Calculated properties

Formula & Case & Method & Remark & Core-level Al 2p binding-energy shift (relative to the mean line inside the amorphous Al2O3) [eV] & Initial-state part of the Al 2p shift (relative to the mean line inside the amorphous Al2O3) [eV] & Final-state (screening) part of the Al 2p shift (relative to the mean line inside the amorphous Al2O3) [eV] \\
\hline
all-amorphous Al₂O₃-on-InGaZnO₄ stack & Al atom (bonded to 4 O at 1.72 to 1.77 Å; 5.5 Å into the amorphous Al2O3 from the interface) in a stack & PBEsol ΔSCF on HSE06 geometries & atoms' shifts narrowly missed their lab check; one small model of the interface; the frozen core made Al's shifts 12% off in test molecules & -0.35 & -0.44 & 0.09 \\